Calculations on triclinic C4H12O6P2 (space group P-1, No. 2) with r2SCAN+rVV10 yield a mean atoms-in-molecules (AIM) basin volume for C of 9.5 Å^3, a mean atoms-in-molecules (AIM) basin volume for H of 4.9 Å^3, a mean atoms-in-molecules (AIM) basin volume for P of 3.5 Å^3 and a mean atoms-in-molecules (AIM) basin volume for O of 18.1 Å^3.

With DFT (r2SCAN), we obtain for tetragonal SrMg4Ge2 (space group P4_2/mnm, No. 136) a mean atoms-in-molecules (AIM) basin volume for Sr of 20.8 Å^3, a mean atoms-in-molecules (AIM) basin volume for Mg of 9.5 Å^3 and a mean atoms-in-molecules (AIM) basin volume for Ge of 48.0 Å^3.

With DFT (r2SCAN), we obtain for monoclinic SrLa2WO7 (space group P2_1/c, No. 14) a mean atoms-in-molecules (AIM) basin volume for Sr of 16.8 Å^3, a mean atoms-in-molecules (AIM) basin volume for La of 17.8 Å^3, a mean atoms-in-molecules (AIM) basin volume for W of 8.7 Å^3 and a mean atoms-in-molecules (AIM) basin volume for O of 13.7 Å^3.

Calculations on tetragonal La2NiCuC (space group P4/mmm, No. 123) with DFT (r2SCAN) yield a mean atoms-in-molecules (AIM) basin volume for La of 23.0 Å^3, a mean atoms-in-molecules (AIM) basin volume for Ni of 17.6 Å^3, a mean atoms-in-molecules (AIM) basin volume for Cu of 25.9 Å^3 and a mean atoms-in-molecules (AIM) basin volume for C of 13.2 Å^3.